Simulation summary

## amorphous Al2O3 with 7.2 OH per nm², H2O adsorbed on a full inhibitor layer of acetic acid (bound by AcOH + OH* → C2H3O2* + H2O; 5.4 per nm²), 1.11 nm² cell
r2SCAN+rVV10 results
remark: one patch of a glass that a learned potential made; the slab has a lower form
change in the cell's dipole moment on adsorption (positive if its positive end points outward): -0.24 e Å
ZPE correction to E_ads: 0.12 eV
entropy of adsorption in the harmonic approximation at 250 °C and 1 bar: -169 J/(mol K)

## TiN (100), bare, dichlorodimethylsilane adsorbed, in-plane cell area 1.16 nm²
r2SCAN+rVV10 results
change in the cell's dipole moment on adsorption (positive if its positive end points outward): -0.37 e Å
work function change upon adsorption: 0.54 eV
ZPE correction to E_ads: 0.02 eV
entropy of adsorption in the harmonic approximation at 250 °C and 1 bar: -187 J/(mol K)